According to r2SCAN with semicore states, a Ga atom (bonded to 5 O at 1.84 to 2.02 Å) in glassy InGaZnO4 (defect-free quenched configuration #4) (remark: such values missed their lab check; a learned potential made the glass) has a ⁷¹Ga quadrupolar coupling constant C_Q of -16.4 MHz.